Simulation summary

Within r²SCAN+rVV10, TaV₂MoO₆ in R3 (remark: doubtful: it includes the strain energy of another functional's geometry) is found to have an excess enthalpy over a mechanical mixture of R3 V₃MoO₆ and R3 Ta₃MoO₆ of -39.98 meV/atom.